DFT results

- HCl adsorbed on α-cristobalite SiO2(101) with 4.9 Si-H per nm², coverage 0.61 per nm², intact: rev-vdW-DF2//r2SCAN+rVV10 (remark: not checked against measurements) electronic adsorption energy ΔE_ads, exothermic negative -0.23 eV